First-principles data

BaN2 [C2/c] was studied in DFT-r2SCAN, where its mean separation ⟨d⟩ between barium and its 10 closest neighbors equals 2.913 Å.